Calculated properties

- HfPt6Si2 [No. 174], at 9 GPa: TPSS density of states within about 0.2 eV of the Fermi energy 0.187 states/eV per atom
- VPbGd3O8 [No. 63]: PBE+U magnetization M 0.00 μB per atom
- NbCrO4 [No. 65]: PET-OMat-S (machine-learned potential) (remark: without LO-TO splitting) top zone-centre optical mode 761 1/cm
- SnSi7 [R3], at 6 GPa: GFN1-xTB (tight binding) volume 19.3 Å³ per atom
- TiSiC2 [No. 186], -3% biaxial strain in the (0001) plane, other dimensions held: DFT (PBEsol) lowest zone-centre optic mode frequency (negative when imaginary) 81.43 1/cm
- AlScO3 [No. 155], +2% uniaxial strain along [0001], other dimensions held: DFT (PBEsol) (remark: doubtful) hole effective mass m_h* harmonically averaged over directions 1.742 m_e
- HfW [P4/mmm]: MS2 density of states within about 0.2 eV of the Fermi energy 1.012 states/eV per atom, Fermi-surface average of v_F 4.801 10⁵ m/s
- MoWO6 [No. 25]: r2SCAN meta-GGA calculated minimum direct band gap 0.970 eV